[DFT-r2SCAN] Pt3Cu5 (Cmmm, orthorhombic), neutral point defect V(Pt) (next to 10 Cu and 2 Pt), 32-atom cell: average nearest-neighbor outward relaxation at the defect site = -0.047 angstrom, greatest distance moved by any host atom = 0.074 angstrom
[DFT-r2SCAN] KCu2TaSe4 (Pm, monoclinic), neutral point defect V(K), 32-atom cell: average nearest-neighbor outward relaxation at the defect site = 0.036 angstrom, greatest distance moved by any host atom = 0.241 angstrom